First-principles data

H_O substitution in the TiN(001)/amorphous HfO₂/TiN(001) sandwich containing 5.2 extra O per nm², d = 2.6 Å from the electrode's outermost plane, interface 1, 1 Hf + 1 Ti coordination, 8.6×10¹³ cm^-2 | r²SCAN (remark: one site in one model; the defect moves or rebonds away from this site; not checked against measurements) | formation energy at the electrode's Fermi level (against H2 molecules and O2 molecules): 3.39 eV